Simulation summary

r²SCAN+U (on a learned potential's structures, which DFT didn't relax again where its forces were small, with any size correction from that potential's own relaxations) run on ZnV2O4 [I41/a] finished: interstitial H migration barrier along the lowest-energy path = 0.378 eV
r²SCAN (on a learned potential's structures, which DFT didn't relax again where its forces were small, with any size correction from that potential's own relaxations) run on Ca2O4Sn [Pbam] finished: interstitial H migration barrier along the lowest-energy path = 0.369 eV
r²SCAN (on a learned potential's structures, which DFT didn't relax again where its forces were small, with any size correction from that potential's own relaxations) run on Al2O4Zn spinel [Fd-3m] finished: interstitial H migration barrier along the lowest-energy path = 0.37 eV